DFT results

DFT (r2SCAN) run on SrCaB12O8N8 (space group C2), temperature: 300 finished: lattice thermal conductivity along the most conductive direction at 300 K (BTE, r2SCAN) = 17.50 W/(m K), r2SCAN-BTE orientationally averaged lattice thermal conductivity at 300 K in the isotopically pure limit = 10.68 W/(m K), fractional four-phonon contribution to the inverse lifetime of heat-carrying phonons at 300 K from Boltzmann transport theory at the r2SCAN level = 14.5 %, phonon mean-free-path at a normalised accumulated thermal conductivity of 0.5 at 300 K (Peierls–Boltzmann equation, r²SCAN) = 10.9 nm, lattice thermal conductivity along the a axis at 300 K from the Boltzmann transport equation with r2SCAN = 4.96 W/(m K), phonon thermal conductivity along b at 300 K from r²SCAN Boltzmann transport calculations = 17.50 W/(m K)
DFT (r2SCAN) run on Ag3PbGe4P6 (space group Fmm2) finished: shear modulus = 36 GPa, elastic modulus (E) = 92 GPa
r²SCAN+rVV10 run on AgMg2GaSe4 (space group I-42m) finished: magnetization M = 0.00 μB/atom
DFT (r2SCAN) run on AuSn3 (space group Im-3) finished: ΔHf = -0.02 eV atom⁻¹
DFT (r2SCAN) run on BaSr4Ti8Sn3O24 (space group Pmmm) finished: ΔHf = -3.03 eV atom⁻¹
DFT (r2SCAN) run on Sr2Pb (space group P6_3/mmc) finished: bulk modulus B = 27 GPa
r²SCAN+rVV10 run on MgZn5As4 (space group Fddd), no spin finished: volume = 20.6 Å³/atom
r²SCAN+rVV10 run on zirconium(III) nitride (ZrN) (space group P6_3/mmc) finished: shear modulus = 178 GPa, elastic modulus (E) = 436 GPa [experiment: ZrN (fcc, Fm-3m): Young's modulus 510 GPa; ZrN (rock salt, Fm-3m): shear modulus 153 GPa (average shear modulus)]